DFT results

[CCSD(T)//ωB97X-D3(BJ)] gas-phase ion-pair formation e⁻ + AsHEt → AsEt⁺ + H⁻ + e⁻ (remark: not checked against measurements): 0 K thermochemical threshold energy = 10.65 eV